Calculated properties

Sr2Y4Au4ZnAgIn6 (Imm2)
functional: r²SCAN
density: 8.492 g/cm³
mean distance to the nearest neighbour: 2.941 Å
lattice constant a: 7.841 Å
lattice constant b: 13.73 Å
lattice constant c: 7.921 Å
mean distance from the Sr site to its 11 nearest neighbours: 3.288 Å

RhCu7 (Fm-3m), biaxial ε_∥ = -1%, (001) plane
functional: r²SCAN
density: 9.672 g/cm³
mean distance to the nearest neighbour: 2.532 Å
shortest distance from Rh to its first shell of neighbours: 2.532 Å
longest distance from Rh to its first shell of neighbours: 2.563 Å
strain normal to the (001) plane: 1.441 %